{"compound": "non-crystalline InGaZnO4", "system": "In atom (bonded to 5 O; 3.58 Å from the defect) at interstitial H (charge +1; as a hydroxyl; nearest metals Ga at 2.4 Å, Ga at 2.7 Å, Zn at 2.7 Å, Ga at 2.8 Å and Ga at 3.2 Å)", "method": "DFT (r2SCAN)", "remark": "not checked against measurements; a learned potential made the glass; includes a lasting rearrangement of the glass; without the cell's charged background, about 0.2 eV higher per unit of positive charge; with the core hole its sign may differ", "initial-state ΔBE(In 1s) vs. the In mean in the defect-free film [eV]": 0.08, "initial-state In 1s core-level binding energy shift relative to the same atom in the defect-free structure [eV]": -0.17}